Calculations on FeCs₂As₂ (Ibam) with r²SCAN yield a mean atomic volume of 35.5 Å³/atom. With HSE, we obtain for CdLu₈Sr₃O₁₆ (Pm) a mean atomic volume of 13.8 Å³/atom. With GGA-PBE, we obtain for TiCdBaS₄ (I4̄) a mean atomic volume of 27.9 Å³/atom. With r²SCAN, we obtain for Pb₃Br₂F₄ (I4/mmm) a mean atomic volume of 20.8 Å³/atom. Calculations on Hf4In3 (P6/mmm) with GGA-PBE yield a mean atomic volume of 21.9 Å³/atom. Calculations on PbB₂₆O₄₀ (C2) with HSE yield a mean atomic volume of 11.8 Å³/atom. Calculations on KC₄N₃ (P1̄) with r²SCAN yield a mean atomic volume of 17.9 Å³/atom. With r²SCAN, we obtain for Ti2WIn (Fm-3m) a mean atomic volume of 17.1 Å³/atom.